Crystal & Symmetry & Case & Theory & Remark & Result \\
\hline
(110) Fe$_{2}$CoPd surface & P4/mmm & 7.6 Å film & DFT (PBE) & doubtful: it includes the strain energy of another functional's geometry & surface energy 2.0 J/m2 \\
(11$\bar{2}$0) ordered InP$_{0.4}$As$_{0.6}$ surface & R3m & 8.6 Å film & DFT (r2SCAN) & - & ionization energy 5.3 eV \\
TaAl$_{12}$ & - & (001)-oriented slab, about 8 Å thick, with Ti for the outermost Al & DFT (PBE) & - & mean distance to the nearest neighbour 2.706 Å; height between the outermost atoms 6.788 Å; distance from a replaced site to the nearest atom of the rest of the film 2.686 Å \\
GaAl2As3 & - & (010) film, about 12 Å thick ({110} on the underlying cubic axes) & revPBE & - & ionization energy 5.0 eV \\
GaTe & - & germanium-for-gallium substitution in a sheet, 1 in 18 & optB88-vdW & - & work function 4.0 eV \\
ordered HfS$_{0.5}$SeTe$_{0.5}$ & P3m1 & neutral antisite selenium on the tellurium sublattice, 24-atom cell, from the pure elements & PET-MAD-S 1.6 (machine-learned potential) & doubtful: it includes the strain energy of another functional's geometry & defect formation energy -1.0 eV \\
(010) SnHfS$_{3}$ surface & Pnma & 7.4 Å film & DFT-LDA & - & electron affinity 4.6 eV \\
(001) beta-FeB surface & - & 4.0 Å film & DFT (PBE) & - & density of states within about 0.2 eV of the Fermi level 0.375 states/eV per atom; spin polarisation near the Fermi level -40.76 %; largest spin moment on one atom 2.337 μB \\
(10$\bar{1}$0) Cu$_{2}$Al$_{3}$ surface & P$\bar{3}$m1 & 10.8 Å film & DFT (PBE) & - & surface energy 1.4 J/m2 \\
(100) PdSeS surface & Pca2$_{1}$ & 8.8 Å film & DFT (r2SCAN) & - & ionization energy 5.4 eV \\
(11$\bar{2}$0) YScAl$_{2}$N$_{4}$ surface & R$\bar{3}$m & 4.7 Å film & DFT (PBE) & - & electron affinity 3.1 eV \\
AlBN$_{2}$ & P3m1 & - & WC & doubtful: it includes the strain energy of another functional's geometry & energy of formation -1.0 eV/atom \\